Calculated properties

Compound	System	Theory	Remark	Result
the reaction Al(N(CH3)2)2* + RuCl4* → Al(N(CH3)2)2Cl* + RuCl3* on Al-terminated RuAl(100)	-	harmonic transition-state theory on optB88-vdW//rev-vdW-DF2	the same calculation in rev-vdW-DF2 missed its lab check on barriers; close to its periodic image, so may depend on the cell's size	log10 of the forward rate constant in s⁻¹ (200 °C, per site at unit coverages) 12.3; log10 of the forward rate constant in s⁻¹ (300 °C, per site at unit coverages) 12.3; log10 of the forward rate constant in s⁻¹ (400 °C, per site at unit coverages) 12.4
the reaction CH3CH* → CH3C* + H* on Ir(211)	-	harmonic transition-state theory on optB88-vdW//rev-vdW-DF2	the same calculation in rev-vdW-DF2 missed its lab check on barriers	log10 of the forward rate constant in s⁻¹ (200 °C) 9.7; log10 of the forward rate constant in s⁻¹ (300 °C) 10.4; log10 of the forward rate constant in s⁻¹ (400 °C) 10.8; log10 of the backward rate constant in s⁻¹ (300 °C, per site at unit coverages) 5.6
cleavage of hydrogen from surface-bound CH3, with CH2 and H both staying adsorbed, on Al3Ti(110) terminated by aluminum	-	harmonic transition-state theory on RPBE//rev-vdW-DF2	-	log10 of the forward rate constant in s⁻¹ (200 °C) 0.0; log10 of the forward rate constant in s⁻¹ (300 °C) 2.0; log10 of the forward rate constant in s⁻¹ (400 °C) 3.5; log10 of the backward rate constant in s⁻¹ (300 °C, per site at unit coverages) 6.7
the reaction AlH2(Me-amd)* → AlH(Me-amd)* + H* on Al-terminated θ-CuAl2(001)	Me-amd: N,N'-dimethylacetamidinate	harmonic transition-state theory on r2SCAN+rVV10//rev-vdW-DF2	the same calculation in rev-vdW-DF2 missed its lab check on barriers	log10 of the forward rate constant in s⁻¹ (200 °C) 6.4; log10 of the forward rate constant in s⁻¹ (300 °C) 7.7; log10 of the forward rate constant in s⁻¹ (400 °C) 8.6; log10 of the backward rate constant in s⁻¹ (300 °C, per site at unit coverages) 13.1; log10 of the reaction probability per collision from the gas (300 °C) 0.0
NH2(a) + O(a) → NH(a) + OH(a) on CoSi2(111) (Si-terminated)	-	harmonic transition-state theory on RPBE//rev-vdW-DF2	a lower minimum lies just before the saddle	log10 of the forward rate constant in s⁻¹ (200 °C, per site at unit coverages) 8.6; log10 of the forward rate constant in s⁻¹ (300 °C, per site at unit coverages) 9.3; log10 of the forward rate constant in s⁻¹ (400 °C, per site at unit coverages) 9.8
elementary step SiH3Cl* → SiH3* + Cl* on the Si-terminated (011) surface of IrSi (axes b < a < c)	-	harmonic transition-state theory on r2SCAN+rVV10//rev-vdW-DF2	the same calculation in rev-vdW-DF2 missed its lab check on barriers; no saddle, as the path falls straight to the products; further bonds break past the saddle	log10 of the forward rate constant in s⁻¹ (200 °C) 12.1; log10 of the forward rate constant in s⁻¹ (300 °C) 12.0; log10 of the forward rate constant in s⁻¹ (400 °C) 12.0; log10 of the backward rate constant in s⁻¹ (300 °C, per site at unit coverages) -3.8; log10 of the reaction probability per collision from the gas (300 °C) -0.1
reaction Ru(dmpd)2* + O* → Ru(CH3C(CH)CHC(CH2)CH3)(dmpd)* + OH* on Ru(10-15)	dmpd: 2,4-dimethylpentadienyl	harmonic transition-state theory on RPBE//rev-vdW-DF2	a much lower path may exist	log10 of the forward rate constant in s⁻¹ (200 °C, per site at unit coverages) -3.2; log10 of the forward rate constant in s⁻¹ (300 °C, per site at unit coverages) -0.5; log10 of the forward rate constant in s⁻¹ (400 °C, per site at unit coverages) 1.4; log10 of the backward rate constant in s⁻¹ (300 °C, per site at unit coverages) -11.4
CHCHCHCHC* dissociation into CHCHCHC* and CH* on the N/Ti-terminated TiN(100) surface	-	harmonic transition-state theory on rev-vdW-DF2	this method missed its lab check on barriers	log10 of the forward rate constant in s⁻¹ (200 °C) 1.3; log10 of the forward rate constant in s⁻¹ (300 °C) 3.3; log10 of the forward rate constant in s⁻¹ (400 °C) 4.6; log10 of the backward rate constant in s⁻¹ (300 °C, per site at unit coverages) 10.3
SiF2I* → SiF2* + I* on the Si/Ti-terminated C54-TiSi2(131) surface (lattice parameters a < b < c)	-	harmonic transition-state theory on rev-vdW-DF2	this method missed its lab check on barriers	log10 of the forward rate constant in s⁻¹ (200 °C) 12.3; log10 of the forward rate constant in s⁻¹ (300 °C) 12.4; log10 of the forward rate constant in s⁻¹ (400 °C) 12.4; log10 of the backward rate constant in s⁻¹ (300 °C, per site at unit coverages) 8.6
decomposition of adsorbed Rh(CH2CHCH2)2(CH2CHCH) to adsorbed Rh(CH2CHCH2)2 and adsorbed CH2CHCH on the Rh(111) surface	-	harmonic transition-state theory on RPBE//rev-vdW-DF2	the saddle has no imaginary mode on a rigid slab	log10 of the forward rate constant in s⁻¹ (200 °C) 11.8; log10 of the forward rate constant in s⁻¹ (300 °C) 12.0; log10 of the forward rate constant in s⁻¹ (400 °C) 12.2; log10 of the backward rate constant in s⁻¹ (300 °C, per site at unit coverages) 8.4
SiBr3I(ads) → SiBr3(ads) + I(ads) on Si-terminated tetragonal MoSi2(112)	-	harmonic transition-state theory on r2SCAN+rVV10//rev-vdW-DF2	the same calculation in rev-vdW-DF2 missed its lab check on barriers; an adsorbate has partly split	log10 of the forward rate constant in s⁻¹ (200 °C) 6.9; log10 of the forward rate constant in s⁻¹ (300 °C) 7.9; log10 of the forward rate constant in s⁻¹ (400 °C) 8.6
BH2OH* → BHOH* + H* on Mo(321)	-	harmonic transition-state theory on RPBE//rev-vdW-DF2	-	log10 of the forward rate constant in s⁻¹ (200 °C) 12.3; log10 of the forward rate constant in s⁻¹ (300 °C) 12.5; log10 of the forward rate constant in s⁻¹ (400 °C) 12.7; log10 of the backward rate constant in s⁻¹ (300 °C, per site at unit coverages) 5.8; log10 of the reaction probability per collision from the gas (300 °C) 0.0
surface reaction WCl5(ads) + AlH2(ads) → WCl4(ads) + AlH2Cl(ads) on W(110)	-	harmonic transition-state theory on r2SCAN+rVV10//rev-vdW-DF2	the same calculation in rev-vdW-DF2 missed its lab check on barriers; the barrier may be far too high, as the path may not begin at the reactant's lowest pose; only an estimate, as no saddle converged	log10 of the forward rate constant in s⁻¹ (200 °C, per site at unit coverages) 6.4; log10 of the forward rate constant in s⁻¹ (300 °C, per site at unit coverages) 7.5; log10 of the forward rate constant in s⁻¹ (400 °C, per site at unit coverages) 8.3; log10 of the backward rate constant in s⁻¹ (300 °C, per site at unit coverages) -1.2
HCN* → CH* + N* on the Mo/N-terminated β-Mo2N(001) surface	-	harmonic transition-state theory on rev-vdW-DF2	this method missed its lab check on barriers	log10 of the forward rate constant in s⁻¹ (200 °C) -5.2; log10 of the forward rate constant in s⁻¹ (300 °C) -2.0; log10 of the forward rate constant in s⁻¹ (400 °C) 0.3; log10 of the backward rate constant in s⁻¹ (300 °C, per site at unit coverages) -10.8; log10 of the reaction probability per collision from the gas (300 °C) 0.0
CH2NH* dissociation to CH2N* + H* on Ni-terminated δ-Ni2Si(100) (cell axes ordered b < a < c)	-	harmonic transition-state theory on optB88-vdW//rev-vdW-DF2	the same calculation in rev-vdW-DF2 missed its lab check on barriers	log10 of the forward rate constant in s⁻¹ (200 °C) 0.9; log10 of the forward rate constant in s⁻¹ (300 °C) 3.1; log10 of the forward rate constant in s⁻¹ (400 °C) 4.6; log10 of the backward rate constant in s⁻¹ (300 °C, per site at unit coverages) 3.1; log10 of the reaction probability per collision from the gas (300 °C) -2.2
surface reaction CH3NH2* → CH3* + NH2* on the Si termination of TiSi(210) indexed with b < c < a	-	harmonic transition-state theory on optB88-vdW//rev-vdW-DF2	the same calculation in rev-vdW-DF2 missed its lab check on barriers	log10 of the forward rate constant in s⁻¹ (200 °C) -8.7; log10 of the forward rate constant in s⁻¹ (300 °C) -5.0; log10 of the forward rate constant in s⁻¹ (400 °C) -2.4; log10 of the backward rate constant in s⁻¹ (300 °C, per site at unit coverages) -4.5; log10 of the reaction probability per collision from the gas (300 °C) -9.8